Simulation summary

rhombohedral YSbO3 (R3m) / LAK / heat of formation: -2.7 eV per atom
orthorhombic Pb3O4 (Pbam) / DFT-LDA / lowest optical phonon frequency at Γ (imaginary shown as negative): 33.72 cm-1
cubic MgY2Ag (Fm-3m) / N12 (remark: without LO-TO splitting) / highest optical phonon frequency at Γ: 267 cm-1
rhombohedral In3Al2P2As3 (R3m), (0001)-plane biaxial strain: -1% / PET-OMat-S+D3(BJ) (machine-learned potential) / lowest optical phonon frequency at Γ (imaginary shown as negative): 31.54 cm-1
rhombohedral PtPd2Si4 (R-3m), at 3 GPa / GGA-PBEsol / lowest optical phonon frequency at Γ (imaginary shown as negative): 21.39 cm-1
rhombohedral Rb4HgP2 (R-3m) / PBEsol+D3(BJ) / lowest optical phonon frequency at Γ (imaginary shown as negative): 44.31 cm-1
Sc2Au3In2 (R-3m) / MACE-MPA-0 (machine-learned potential) (remark: without LO-TO splitting) / highest optical phonon frequency at Γ: 183 cm-1
rhombohedral GaInSSe (R3m) / GGA-PBEsol / heat of formation: -0.4 eV per atom
hexagonal TiAs (P-6m2) / DFT-LDA (remark: without LO-TO splitting) / highest optical phonon frequency at Γ: 288 cm-1
ScSbMn2O6 (R3) / r2SCAN meta-GGA (remark: not the ground state; without LO-TO splitting) / highest optical phonon frequency at Γ: 712 cm-1
LaInSe2 (P21/m) / GGA-PBEsol / transverse acoustic velocity vT in polycrystalline form: 2.235 km s⁻¹ / Debye temperature ΘD from the average sound velocity: 250.4 K
rhombohedral Ga3Al5As4Sb4 (R3m) / GGA-PBEsol / B0: 59 GPa
MgCdSnSe2S (Cm) / GGA-PBEsol / transverse acoustic velocity vT in polycrystalline form: 2.303 km s⁻¹ / Debye temperature ΘD from the average sound velocity: 272.8 K
MgZn2N2 (P-3m1), -1% biaxial strain in the (0001) plane / PET-OMat-S+D3(BJ) (machine-learned potential) / total energy per atom referenced to zero strain: 2.004 meV per atom / direction-averaged in-plane stress σip (positive for tension): -3.015 GPa
cubic Ba2ZnPb (Fm-3m) / HSE12+SOC / theoretical energy band gap: 0.0 eV
rhombohedral CaAg2Ga (R-3m) / GGA-PBEsol / heat of formation: -0.3 eV per atom